DFT results

Hf-alloyed RP Sr4Ti3O10 (2 Ti → Hf per 2 f.u.) (lowest-energy arrangement found, stress-free relaxation, SG P21/c, a ≤ b per the ideal Ruddlesden-Popper cell, single domain at 0 K with strain fixed) was studied in r²SCAN+rVV10 with PBEsol's Born charges and ε∞ (remark: this method missed its lab check; the Ruddlesden-Popper cell can't hold tilts that may lower it; its symmetry isn't settled), where its effective dielectric constant along the b axis over a ±1 MV/cm field range equals 137, its induced dipole moment per unit volume along b in a 1 MV/cm field equals 12.05 μC cm⁻² and its energy-storage density W at E = 1 MV/cm (E ∥ b) equals 3.81 J/cm³.
Within r²SCAN+rVV10 with PBEsol's Born charges and ε∞, a (100) superlattice of rutile TiO2 and SnO2 (7 and 1 cation planes in turn, stress-free, space group P2/m, the ideal rutile cell's axes, single domain at 0 K and fixed strain) (remark: this method missed its lab check; the rutile cell can't hold a distortion that may lower it; functionals disagree on whether it's polar; undoped rutile TiO2 comes out much too soft) is found to have an εr (E ⊥ layers, between ±1 MV/cm) of 72.7, a polarization change ΔP⊥ under 1 MV/cm applied normal to the layers of 6.35 μC cm⁻² and a stored energy density at an out-of-plane field of 1 MV/cm of 3.17 J/cm³.
Within r²SCAN+rVV10 with PBEsol's Born charges and ε∞, perovskite BaZrO3 with 1 W for Zr and 1 Ba vacancy in 8 formula units (lowest arrangement found, stress-free, space group R3m, pseudocubic axes a ≤ b ≤ c, single domain at 0 K and fixed strain) (remark: not checked against measurements) is found to have an effective dielectric constant along the c axis over a ±1 MV/cm field range of 45.9, a ΔPc at 1 MV/cm (E ∥ c, stiffer sense) of 3.58 μC cm⁻², a dielectric energy density at 1 MV/cm along the stiffer of the ±c directions of 1.71 J/cm³, a change in c-axis polarization on applying 1 MV/cm along c with the softer polarity of 4.37 μC cm⁻² and a c-axis energy storage density (ESD) at 1 MV/cm for the softer polarity of 2.32 J/cm³.
Sr-doped rock-salt CaO (1 Sr replacing Ca in 16 formula units) (stress-free, space group Im-3m, pseudocubic axes a ≤ b ≤ c, single domain at 0 K and fixed strain) was studied in DFT (LDA) (remark: not checked against measurements), where its effective dielectric constant along the c axis over a ±1 MV/cm field range equals 15.6, its P_ind along c (E = 1 MV/cm) equals 1.29 μC cm⁻² and its energy storage density at 1 MV/cm along c equals 0.65 J/cm³.
the 8-formula-unit perovskite BaTiO3 cell containing 1 Ga and 1 Ta in place of Ti atoms (lowest-energy config. found, zero-stress cell, s.g. Cm, pc axes a ≤ b ≤ c, monodomain, const. strain, 0 K) was studied in DFT (LDA) (remark: the same calculation in r2SCAN+rVV10 missed its lab check; seems to include a switch that may be irreversible; the cell is polar, so this may be a frozen ferroelectric's response), where its effective dielectric constant along the b axis over a ±1 MV/cm field range equals 162, its field-induced polarization at 1 MV/cm along the b axis, for the stiffer field polarity equals 5.82 μC cm⁻², its energy stored per unit volume in a 1 MV/cm field along the stiffer of the ±b directions equals 2.65 J/cm³, its b-axis polarization induced by a 1 MV/cm field of the softer polarity equals 22.63 μC cm⁻² and its stored energy density at 1 MV/cm along the b axis for the softer field polarity equals 2.76 J/cm³.
perovskite BaZrO3 with 2 Y for Ba and 1 Ba vacancy in 8 formula units (lowest arrangement found, stress-free, space group Pmm2, pseudocubic axes a ≤ b ≤ c, single domain at 0 K and fixed strain) was studied in r²SCAN+rVV10 with PBEsol's Born charges and ε∞ (remark: not checked against measurements; the cell is polar, so this may be a frozen ferroelectric's response), where its effective dielectric constant along the c axis over a ±1 MV/cm field range equals 32.8, its P_ind along c (E = 1 MV/cm) equals 2.82 μC cm⁻² and its energy storage density at 1 MV/cm along c equals 1.41 J/cm³.
the 8-formula-unit BaZrO3 perovskite supercell with 1 Nb substituted for Zr and 1 N for O (minimum-energy configuration among those sampled, fully optimized, P4 symmetry, a ≤ b ≤ c in pseudocubic notation, monodomain, clamped-cell response at 0 K) was studied in DFT (LDA) (remark: not checked against measurements), where its effective dielectric constant along the b axis over a ±1 MV/cm field range equals 58.8, its induced dipole moment per unit volume along b in a 1 MV/cm field equals 5.12 μC cm⁻² and its energy-storage density W at E = 1 MV/cm (E ∥ b) equals 2.52 J/cm³.
Cd-doped rock-salt MgO (1 Cd replacing Mg in 16 formula units) (stress-free, space group Im-3m, pseudocubic axes a ≤ b ≤ c, single domain at 0 K and fixed strain) was studied in DFT-PBEsol (remark: not checked against measurements; r2SCAN+rVV10 misses the rise in permittivity seen in real (Be,Mg)O films), where its effective dielectric constant along the c axis over a ±1 MV/cm field range equals 11.2, its P_ind along c (E = 1 MV/cm) equals 0.91 μC cm⁻² and its energy storage density at 1 MV/cm along c equals 0.45 J/cm³.
Within DFT-PBEsol, perovskite-type CaTiO3 in which 1 Ca are replaced by Bi and 1 Ca by K, per 8 formula units (lowest-energy configuration found, zero stress, space group Pm, pseudocubic axes a ≤ b ≤ c, single-domain response at 0 K and constant strain) (remark: the same calculation in r2SCAN+rVV10 missed its lab check; the perovskite cell's tilts and polarity may come from its cation order; functionals give different space groups; seems to include a switch that may be irreversible; the cell is polar, so this may be a frozen ferroelectric's response; r2SCAN+rVV10 overestimates undoped CaTiO3's permittivity) is found to have an effective dielectric constant along the b axis over a ±1 MV/cm field range of 268, a field-induced polarization at 1 MV/cm along the b axis, for the stiffer field polarity of 10.05 μC cm⁻², an energy stored per unit volume in a 1 MV/cm field along the stiffer of the ±b directions of 4.46 J/cm³, a b-axis polarization induced by a 1 MV/cm field of the softer polarity of 37.26 μC cm⁻² and a stored energy density at 1 MV/cm along the b axis for the softer field polarity of 5.35 J/cm³.
a rutile TiO2 supercell (16 formula units) with 1 Zn and 2 Sb substituting for Ti atoms (most stable of the configurations considered, sp. gr. P1, a ≤ b (ideal rutile axes), single domain at 0 K, cell fixed at its stress-free shape and volume) was studied in r²SCAN+rVV10 with PBEsol's Born charges and ε∞ (remark: this method missed its lab check; the rutile cell can't hold a distortion that may lower it; functionals disagree on whether it's polar; the cell is polar, so this may be a frozen ferroelectric's response; its symmetry isn't settled; undoped rutile TiO2 comes out much too soft), where its effective dielectric constant along the c axis over a ±1 MV/cm field range equals 226, its ΔPc at 1 MV/cm (E ∥ c, stiffer sense) equals 18.88 μC cm⁻², its dielectric energy density at 1 MV/cm along the stiffer of the ±c directions equals 6.81 J/cm³, its change in c-axis polarization on applying 1 MV/cm along c with the softer polarity equals 20.88 μC cm⁻² and its c-axis energy storage density (ESD) at 1 MV/cm for the softer polarity equals 7.73 J/cm³.
Within r²SCAN+rVV10 with PBEsol's Born charges and ε∞, V/N co-substituted anatase TiO2 with 1 V on the Ti sublattice and 1 N on the O sublattice per 16 f.u. (lowest-energy ordering found, zero-stress cell, space group Pm, a and b of the ideal anatase cell chosen so that a ≤ b, single domain at 0 K under fixed strain) (remark: this method missed its lab check) is found to have an effective dielectric constant along the b axis over a ±1 MV/cm field range of 54.9, a field-induced polarization at 1 MV/cm along the b axis, for the stiffer field polarity of 4.76 μC cm⁻², an energy stored per unit volume in a 1 MV/cm field along the stiffer of the ±b directions of 2.36 J/cm³, a b-axis polarization induced by a 1 MV/cm field of the softer polarity of 4.79 μC cm⁻² and a stored energy density at 1 MV/cm along the b axis for the softer field polarity of 2.39 J/cm³.
Within r²SCAN+rVV10 with PBEsol's Born charges and ε∞, the 8-formula-unit perovskite BaTiO3 cell containing 1 In and 1 Nb in place of Ti atoms (lowest-energy config. found, zero-stress cell, s.g. Cm, pc axes a ≤ b ≤ c, monodomain, const. strain, 0 K) (remark: this method missed its lab check; the field probably drives it into or near another form; the cell is polar, so this may be a frozen ferroelectric's response) is found to have an effective dielectric constant along the b axis over a ±1 MV/cm field range of 86.5, a field-induced polarization at 1 MV/cm along the b axis, for the stiffer field polarity of 4.20 μC cm⁻², an energy stored per unit volume in a 1 MV/cm field along the stiffer of the ±b directions of 1.94 J/cm³, a b-axis polarization induced by a 1 MV/cm field of the softer polarity of 10.94 μC cm⁻² and a stored energy density at 1 MV/cm along the b axis for the softer field polarity of 5.60 J/cm³.
a (110) CaTiO3/CaHfO3 perovskite SL (1/1 stacking of cation planes, stress-free, space group P21/c, pseudocubic axes a ≤ b, single domain, 0 K, fixed strain) was studied in r²SCAN+rVV10 with PBEsol's Born charges and ε∞ (remark: this method missed its lab check; r2SCAN+rVV10 overestimates undoped CaTiO3's permittivity), where its εr (E ⊥ layers, between ±1 MV/cm) equals 33.2, its polarization change ΔP⊥ under 1 MV/cm applied normal to the layers equals 2.85 μC cm⁻² and its stored energy density at an out-of-plane field of 1 MV/cm equals 1.42 J/cm³.
perovskite SrZrO3 with 2 Nb for Zr and 1 Sr vacancy in 8 formula units (lowest arrangement found, stress-free, space group P1, pseudocubic axes a ≤ b ≤ c, single domain at 0 K and fixed strain) was studied in r²SCAN+rVV10 with PBEsol's Born charges and ε∞ (remark: not checked against measurements; the cell is polar, so this may be a frozen ferroelectric's response), where its effective dielectric constant along the b axis over a ±1 MV/cm field range equals 54.1, its field-induced polarization at 1 MV/cm along the b axis, for the stiffer field polarity equals 4.66 μC cm⁻², its energy stored per unit volume in a 1 MV/cm field along the stiffer of the ±b directions equals 2.30 J/cm³, its b-axis polarization induced by a 1 MV/cm field of the softer polarity equals 4.75 μC cm⁻² and its stored energy density at 1 MV/cm along the b axis for the softer field polarity equals 2.37 J/cm³.
rock-salt (B1) MgO in which 4 Mg are replaced by Y and 2 Mg are removed, per 16 formula units (minimum-energy configuration among those sampled, fully optimized, C2 symmetry, a ≤ b ≤ c in pseudocubic notation, monodomain, clamped-cell response at 0 K) was studied in DFT-PBEsol (remark: not checked against measurements; r2SCAN+rVV10 misses the rise in permittivity seen in real (Be,Mg)O films), where its effective dielectric constant along the c axis over a ±1 MV/cm field range equals 28.6, its ΔPc at 1 MV/cm (E ∥ c, stiffer sense) equals 2.44 μC cm⁻², its dielectric energy density at 1 MV/cm along the stiffer of the ±c directions equals 1.21 J/cm³, its change in c-axis polarization on applying 1 MV/cm along c with the softer polarity equals 2.44 μC cm⁻² and its c-axis energy storage density (ESD) at 1 MV/cm for the softer polarity equals 1.22 J/cm³.
TiO2 in the anatase structure with 1 Ti vacancy accompanying 4 Ti-site V per 16 formula units (most stable configuration found, cell and ions fully relaxed, C2 symmetry, ideal anatase axes (a ≤ b), single-domain response at fixed strain, T = 0 K) was studied in DFT (LDA) (remark: the same calculation in r2SCAN+rVV10 missed its lab check; the cell is polar, so this may be a frozen ferroelectric's response), where its effective dielectric constant along the b axis over a ±1 MV/cm field range equals 66.2, its field-induced polarization at 1 MV/cm along the b axis, for the stiffer field polarity equals 5.52 μC cm⁻², its energy stored per unit volume in a 1 MV/cm field along the stiffer of the ±b directions equals 2.51 J/cm³, its b-axis polarization induced by a 1 MV/cm field of the softer polarity equals 6.02 μC cm⁻² and its stored energy density at 1 MV/cm along the b axis for the softer field polarity equals 2.69 J/cm³.
Within DFT (LDA), a rocksalt MgO/ZnO (001) superlattice (3/1 stacking of cation planes, stress-free, space group P4/mmm, pseudocubic axes a ≤ b, single domain, 0 K, fixed strain) (remark: not checked against measurements; r2SCAN+rVV10 misses the rise in permittivity seen in real (Be,Mg)O films) is found to have an εr (E ⊥ layers, between ±1 MV/cm) of 11.5, a polarization change ΔP⊥ under 1 MV/cm applied normal to the layers of 0.93 μC cm⁻² and a stored energy density at an out-of-plane field of 1 MV/cm of 0.46 J/cm³.
Within DFT-PBEsol, perovskite-type SrZrO3 with 1 W on the Zr sublattice and 1 vacancy on the Sr sublattice per 8 formula units (minimum-energy configuration among those sampled, fully optimized, P1 symmetry, a ≤ b ≤ c in pseudocubic notation, monodomain, clamped-cell response at 0 K) (remark: not checked against measurements; the cell is polar, so this may be a frozen ferroelectric's response) is found to have an εr along a between E = −1 and +1 MV/cm of 55.1, a dielectric polarisation induced along a by a 1 MV cm⁻¹ field in the lower-permittivity sense of 4.36 μC cm⁻², an energy stored per unit volume at 1 MV/cm along a, in the less easily polarised sense of 2.07 J/cm³, an electric-field-induced polarisation at 1 MV/cm along the softer of the ±a directions of 5.21 μC cm⁻² and an ESD at 1 MV/cm along a (softer bias polarity) of 2.61 J/cm³.
Within r²SCAN+rVV10 with PBEsol's Born charges and ε∞, Sr5Ti4O13:La,Sc (RP structure, 2 La_Sr and 2 Sc_Ti per 2 f.u.) (lowest-energy arrangement found, stress-free relaxation, SG P-1, a ≤ b per the ideal Ruddlesden-Popper cell, single domain at 0 K with strain fixed) (remark: this method missed its lab check) is found to have an εr along a between E = −1 and +1 MV/cm of 96.7, a polarization change ΔP along a under an applied field of 1 MV/cm of 8.48 μC cm⁻² and a stored energy density at 1 MV/cm along a of 3.67 J/cm³.
a rocksalt MgO/ZnO (001) superlattice (1/1 stacking of cation planes, stress-free, space group P4/mmm, pseudocubic axes a ≤ b, single domain, 0 K, fixed strain) was studied in DFT (LDA) (remark: not checked against measurements; r2SCAN+rVV10 misses the rise in permittivity seen in real (Be,Mg)O films), where its εr (E ⊥ layers, between ±1 MV/cm) equals 14.8, its polarization change ΔP⊥ under 1 MV/cm applied normal to the layers equals 1.22 μC cm⁻² and its stored energy density at an out-of-plane field of 1 MV/cm equals 0.61 J/cm³.